DFT results

Compound & System & Functional & Remark & Result \\
\hline
amorphous HfO2 with 6.7 F per nm² & bis(ethylcyclopentadienyl)ruthenium adsorbed on a full inhibitor layer of aniline (bound by aniline → aniline*; 3.3 per nm²), 1.19 nm² cell & transition-state theory on rev-vdW-DF2//r²SCAN+rVV10 & not checked against measurements; one patch of a glass that a learned potential made; the slab has a lower form; with estimated vibrations & Arrhenius activation energy of molecular desorption (250 °C) 0.64 eV; log10 of the rate constant of molecular desorption in s⁻¹ (150 °C) 10.6; log10 of the rate constant of molecular desorption in s⁻¹ (250 °C) 12.1; log10 of the rate constant of molecular desorption in s⁻¹ (350 °C) 13.1 \\
amorphous SiO$_2$ surface bearing 4.1 OH groups per nm² & MoO2Cl2 adsorbed on a full inhibitor layer of phenylphosphonic acid (bound by PhPO3H2 + OH* → PC6H6O3* + H2O; 3.4 per nm²), less one molecule per cell,, 1.45 nm² cell & transition-state theory on rev-vdW-DF2//r²SCAN+rVV10 & not checked against measurements; one patch of a glass that a learned potential made; the slab has a lower form; with estimated vibrations & Arrhenius activation energy of molecular desorption (400 °C) 1.15 eV; log10 of the rate constant of molecular desorption in s⁻¹ (250 °C) 7.0; log10 of the rate constant of molecular desorption in s⁻¹ (400 °C) 9.5; log10 of the rate constant of molecular desorption in s⁻¹ (550 °C) 11.1 \\